Simulation summary

AgAlTe₂ (silver aluminum ditelluride) (I4̄2d) by GGA-PBEsol → lattice constant a 6.284 Å, lattice constant c 12.12 Å, density 5.414 g/cm³, mean distance to the nearest neighbour 2.662 Å, mean distance from Al to its 4 nearest neighbours 2.634 Å; vs observed: a = 6.309, c = 11.85 Å (chalcopyrite, 298 K)
Rb4KH5 (R-3m) by r²SCAN → lattice constant a 4.194 Å, lattice constant c 51.48 Å